| Compound | Symmetry | System | Functional | Remark | Result |
|---|---|---|---|---|---|
| rhombohedral Ba8RhPt3 | R-3m | neutral Ba vacancy (V_Ba) (next to 2 Pt and 1 Rh), 24-atom cell, from the pure elements | r²SCAN | - | formation energy 2.59 eV |
| tetragonal ordered In0.5Ga0.25Al0.25N | P-42m | neutral Al-on-In antisite (Al_In), 32-atom cell, from the pure elements | vdW-DF-C09 | doubtful: it includes the strain energy of another functional's geometry | formation energy -3.09 eV |
| trigonal ordered GaP0.625As0.375 | P3m1 | - | OFR2 | - | calculated widest gap near the Fermi level 1.038 eV; calculated gap between filled and empty levels 1.038 eV |
| tetragonal ordered NbW0.5Mo0.5 (110) surface | P4/mmm | 4.5 Å film | HSE | doubtful | density of states within about 0.2 eV of the Fermi level 1.150 states/eV per atom |
| trigonal InAl2P2Sb | P3m1 | - | SevenNet-0 (machine-learned potential) | - | lowest optical phonon at the zone centre (negative if imaginary) 51.43 cm⁻¹ |
| Co2AlGe2 | P-3m1 | neutral Co vacancy, 30-atom cell | GGA-PBEsol | - | mean outward shift of the defect site's first shell of neighbours -0.015 Å; largest shift of a host atom 0.108 Å |
| tetragonal ordered In0.8Al0.2P0.8As0.2 | I-4m2 | Si-on-Al substitution (Si_Al), 1 in 5 | r²SCAN | - | lattice constant a 4.141 Å; lattice constant c 29.30 Å; mean distance from the doped site to its 4 nearest neighbours 2.328 Å; change in volume per atom 0.085 % |
| InGa4BP6 | P1 | neutral P vacancy (site 4 of 6), 24-atom cell | HSE | doubtful | net spin moment of the cell 0.250 μB; largest spin moment on one atom 0.036 μB |
| rhombohedral Sc4PtPd2Zn | R-3m | Ta-on-Sc substitution (Ta_Sc) (14-fold site), 1 in 16 | r²SCAN | - | density of states within about 0.4 eV of the Fermi level 0.681 states/eV per atom |
| monoclinic FrAgSnCl2F4 | C2 | - | GGA-PBEsol | - | volume 25.3 Å³/atom |
| Zn4Al | R-3m | - | r²SCAN | - | volume 14.7 Å³/atom |
| monoclinic Sr3Al2Sn4 | C2/m | In-on-Al substitution (In_Al), 1 in 6 | r²SCAN | - | lattice constant a 13.26 Å; lattice constant b 4.537 Å; lattice constant c 9.585 Å; mean distance from the doped site to its 4 nearest neighbours 2.914 Å; change in volume per atom 1.299 % |